First-principles data

wurtzite AlN co-doped with Zn (8.33% of cation sites) and Zr (8.33% of cation sites), (0001) film at +1% biaxial strain, one quasi-random Al40Zn4Zr4N48 cell, uniform polarization reversal through the layered hexagonal structure
functional: r2SCAN+rVV10
remark: this method missed its lab check; real films switch at far lower fields
Ec,int from the path's maximum slope, forward direction: 26.8 MV/cm
backward intrinsic coercive field (maximum-slope estimate from the switching path): 27.0 MV/cm

Zr_W in a-WSi₂, mean over sites
functional: RPBE on r2SCAN geometries
remark: not checked against measurements; a learned potential made the glass; only 2 sites gave a value; sites were chosen for an easy hop of the host's atom
solute–vacancy binding energy for an adjacent W vacancy (positive = attraction): -0.08 eV